When Ta (Im-3m) is measured, the refractive index is 2.05 (at 579 nm). When bcc tantalum is calculated with PBEsol (remark: doubtful: two programs disagree under PBEsol), the refractive index at 589 nm is 2.006, the imaginary refractive index (589 nm) is 2.407 and the imaginary refractive index (193 nm) is 3.259.
We ran r2SCAN on IrSn2Pb2 in Pnc2, no. 30 (remark: doubtful) and found that its refractive index at 589 nm is 3.265 and its imaginary refractive index (589 nm) is 3.914.